CoNb4Rh3 (No. 42) by mBEEF (remark: doubtful: it includes the strain energy of another functional's geometry) => ΔE_mix vs. Pmma NbRh and Pmma NbCo 22.66 meV per atom